DFT results

PBE run on B2 NiMn [Pm-3m], (110) surface, 6.2 Å film finished: magnetic moment = 2.22 μB/atom
PBEsol run on (11-20) CoAg surface [No. 187], 9.3 Å film (remark: doubtful) finished: magnetic moment = 0.90 μB/atom